DFT results

r2SCAN gives a neutral molybdenum monovacancy in MoN3Y in Ama2, no. 40 (30 atoms per supercell) (remark: doubtful) a net spin magnetisation per cell of 2 μB.
AM05 predicts that Cu2P3Y2 in P-1, no. 2 has an electronic DOS in a window of about ±0.4 eV centered on the Fermi energy of 0.160 states/eV per atom.
PET-OMat-S (machine-learned potential) predicts that AsBa4Mg2O5 in C2, no. 5 (closely spaced dopants) has a defect pairing energy (negative when pairing is favourable) of -3.047 eV.
PBEsol gives the (110) surface of Sr2Rh in Fm-3m (10.2 Å film) a vacuum work function of 2.84 eV.
PBEsol gives a (110) surface slab of AlPt2Ti (approximately 8 Å thick) a cell length a of 4.002 angstrom, a b-axis length of 7.275 angstrom, a mean NN distance of 2.621 angstrom and a thickness d from the bottommost to the topmost atom of 6.488 angstrom.
PBEsol gives a (110) surface slab of Cu3RuY4 (thickness ≈ 7 Å, Ni substituted for the outermost Cu) a vacuum work function of 3.45 eV.
PBEsol gives Zr3TiFe2As3 in Amm2 a formation energy per atom of -0.88 eV/atom.
MACE-MPA-0 (machine-learned potential) predicts that MnCo5Ga4 in P4/mmm has an elastic constant C44 of 115.6 GPa, a polycrystalline Poisson's ratio ν (Hill average) of 0.285, a longitudinal wave velocity of the polycrystalline aggregate of 5.739 km/s, an isotropic aggregate VS of 3.147 km/s and a Debye temperature ΘD from the average sound velocity of 456.9 K.
HSE06 predicts that the AuCoHf2(010) surface in P21/m, no. 11 (8.3 Å thick film) has a vacuum work function of 3.96 eV.
WC gives Cl4Cu2KTl in I222, no. 23 (remark: doubtful: it includes the strain energy of another functional's geometry) a formation energy per atom of -0.97 eV/atom.
HSE06 gives Si substituting for As (site 3 of 3) in U2Cu2As3O in P4/nmm (16.7% Si) a net spin magnetisation per cell of 8.368 μB and a largest on-site spin moment of 1.917 μB.
PBEsol predicts that Al2CdIr in Cmcm, no. 63 has a calculated bandgap energy of 0.00 eV.